crystal & space group & system & functional & remark & result \\
\hline
Ga1 In1 O4 Zn1 & R3m, rhombohedral & sodium substituting for indium, ordered structure, neutral defect, directionally averaged & PBEsol (partly with r2SCAN force constants) + T-matrix and Boltzmann transport & the same calculation in r2SCAN missed its lab check; the real, disordered material conducts heat much less well & lattice contribution to the thermal conductivity at room temperature with 1 × 10¹⁷ defects per cm³ 22.7 W/(m·K); kL (300 K, defect conc. 1e18 cm⁻³) 22.6 W/(m·K); phonon contribution to the thermal conductivity at room temperature with 1 × 10¹⁹ defects per cm³ 21.2 W/(m·K); κ_latt(300 K) at a defect concentration of 1×10²⁰ cm⁻³ 15.1 W/(m·K); κph (T = 300 K, n_def = 1 × 10²¹ cm⁻³) 6.88 W/(m·K) \\
4H-SiC & P63mc & Pd on C's site, 4H polytype, hexagonal (h) C site, neutral, 1e20 defects/cm³, averaged over directions & PBEsol (partly with r2SCAN force constants) + T-matrix and Boltzmann transport & the same calculation in r2SCAN missed its lab check; from a small supercell, whose images affect the defect strongly & lattice thermal conductivity κL at room temperature for a boundary mean free path of 20 nm 22.8 W/(m·K); lattice thermal conductivity κL at room temperature for a boundary mean free path of 100 nm 44.4 W/(m·K); lattice thermal conductivity κL at room temperature for a boundary mean free path of 1000 nm 66.7 W/(m·K) \\